Simulation summary

When Sr5BiCuTi5O18 (P3) is calculated with r2SCAN meta-GGA, the atomic volume is 12.0 Å^3/atom.
When Mg22Ti6O27 (Cmmm, #65) is calculated with r2SCAN meta-GGA, the atomic volume is 9.5 Å^3/atom.